Formula; Space group; System; Theory; Work function [eV]; measured
B20 CoSi; P213; (001) surface, 8.9 Å film; optB86b-vdW; 4.70; CoSi (P213): work function 4.87 eV (polycrystal)